Calculated properties

LAK on r2SCAN geometries predicts that an H atom (of a hydroxyl; nearest O at 0.967 and 2.45 Å; its O has Ga at 1.94 Å (which has 5 O), Zn at 2.05 Å (5 O)) at interstitial H (charge -1; as a hydroxyl; nearest metals Zn at 2.4 Å, Ga at 2.4 Å, Ga at 2.8 Å, Ga at 3.4 Å and Ga at 3.6 Å) in InGaZnO$_{4}$ (amorphous, quench rate = 270 K/ps) (remark: such values missed their lab check, which had only other elements; a learned potential made the glass; metals trap two of the electrons, and in HSE06 such forms are almost never as stable as charge +1; includes a lasting rearrangement of the glass) has a ²H C_Q of 0.299 MHz and a η$_{Q}$ of 0.05.